Within HSE06, C15 Ni2La in Fd-3m is found to have a density of states within about 0.2 eV of the Fermi level of 0.426 states/eV per atom.
BiGaSeO6 in P312 was studied in r2SCAN+D3(BJ), where its theoretical band gap equals 2.14 eV.
Within PBEsol, Cu2Ti in P6/mmm is found to have an energy of formation of -0.12 eV/atom.
Within PET-MAD-S 1.6+D3(BJ) (machine-learned potential), ordered LaTe0.25Se0.75At in Cm is found to have an energy of formation of -1.92 eV/atom.
ZrSi2 in Cmcm (+1.5% uniaxial strain along [100]) was studied in PBEsol (remark: without LO-TO splitting), where its top optical phonon equals 441 cm-1.
KBrI2 in P63/mmc was studied in PET-MAD-S 1.6 (machine-learned potential), where its elastic constant C11 equals 5.67 GPa, its elastic constant C12 equals 5.50 GPa, its elastic constant C13 equals 7.96 GPa, its elastic constant C33 equals 23.75 GPa and its elastic constant C44 equals -0.06 GPa.
ordered Nb3Mo0.5W1.5 in Amm2 was studied in optB88-vdW, where its density of states within about 0.2 eV of the Fermi level equals 0.789 states/eV per atom.
K2CsP in Fm-3m was studied in PET-MAD-S 1.6 (machine-learned potential) (remark: without LO-TO splitting), where its top optical phonon equals 130 cm-1.